Simulation summary

V3Mo2 (R-3m, No. 166), -2.25% uniaxial strain parallel to [0001] | DFT-HSE06 | computed band-gap energy: 0.0 eV
Ca2YAgSe4 (P2/m) | DFT-HSE06 | computed band-gap energy: 1.7 eV